Computed values

Crystal  System  Functional  Remark  Result
Si3N4 (amorphous, surface F: 4.3 nm⁻², surface NH: 4.3 nm⁻²)  etch step (*N)2(*NH)SiF + H2O(g) → (*N)(*NH)SiF(OH) + *NH (H2O breaking the Si-N back bond (to *N)), at the Si that starts bonded to F at 1.59, N at 1.69, N at 1.80 and N at 1.84 Å, whose 1.84 Å bond breaks, 1.16 nm² cell  r2SCAN+rVV10  one patch of a glass that a learned potential made; one site of one small amorphous model; the surface is metastable, as it has a lower form  E_HOMO (slab, before reaction, vs. vacuum) -6.24 eV; lowest unoccupied orbital energy of the initial slab on the absolute vacuum scale -2.20 eV; transition-state shift in the cell's outward dipole moment, referenced to the surface before the step 0.15 e Å; Hirshfeld atomic charge q(N) of the reacting atom at the TS -0.35 e
α-cristobalite SiO2(101) with a single-silanol surface concentration of 4.9 × 10¹⁴ cm⁻²  reaction O-Zr(NEtMe)3* + H → O-Zr(NEtMe)2(NMeCHMe)* + H2 (hydrogen abstraction by a radical; following O-H* + Zr(NEtMe)4 → O-Zr(NEtMe)3* + HNEtMe; the grafted Zr is bonded to one O and one OH of the surface), 1.63 nm² cell  r2SCAN+rVV10  -  pre-reaction HOMO level of the slab relative to E_vac -4.76 eV; position of the initial slab's lowest empty electronic state relative to E_vac -1.18 eV; position of the slab's highest filled level on the vacuum scale following the reaction and release of any volatile product -3.12 eV; vacuum-aligned lowest empty level of the slab after reaction and purge of any gaseous product -1.59 eV
Si(100)-(2×1), with one H on each dimer atom  reaction Si-H* + GeBr4 → Si-GeBr3* + HBr (ligand exchange on a hydrogen-ended surface), 1.18 nm² cell  r2SCAN+rVV10  its k-points omit Γ, so the gap may be too wide  pre-reaction HOMO level of the slab relative to E_vac -5.26 eV; position of the initial slab's lowest empty electronic state relative to E_vac -3.56 eV; position of the slab's highest filled level on the vacuum scale following the reaction and release of any volatile product -5.83 eV